First-principles data

Calculations on PbHgO$_3$ in R32 (-1% isotropic strain within the (0001) plane) with PET-OMAD-S (machine-learned potential) yield a strain energy of 1.591 meV/atom and a mean in-plane stress (negative in compression) of -1.741 GPa.
With revPBE, we obtain for elemental magnesium in Fm$\bar{3}$m (remark: doubtful: it includes the strain energy of another functional's geometry) a total energy with respect to the P63/mmc structure of -1.74 meV/atom.